Simulation summary

Task: estimate the DFT (r2SCAN) result for the Σ59 (3 3 10)[1-10] symmetric tilt grain boundary in bcc Ta (remark: not checked against measurements; may depend on the cell's size).
Answer: work of separation W$_{sep}$ to relaxed, clean crystal surfaces 4.49 J/m^2